Au5 Ba1 Ge2 [Immm, no. 71] by r²SCAN → reflectance at 450 nm 53 %, reflectance at 550 nm 55 %, reflectance at 633 nm 54 %, reflectance at 650 nm 54 %
Al3 Ga2 Sn1 Sr5 [P-6m2, no. 187] by r²SCAN → reflectance at 450 nm 50 %, reflectance at 550 nm 52 %, reflectance at 633 nm 53 %, reflectance at 650 nm 52 %
TaNiB [Cmcm] by r²SCAN → reflectance at 450 nm 51 %, reflectance at 550 nm 52 %, reflectance at 633 nm 53 %, reflectance at 650 nm 54 %
Ba3Pd2O7 [I4/mmm] by r²SCAN → reflectance at 450 nm 14 %, reflectance at 550 nm 26 %, reflectance at 633 nm 30 %, reflectance at 650 nm 36 %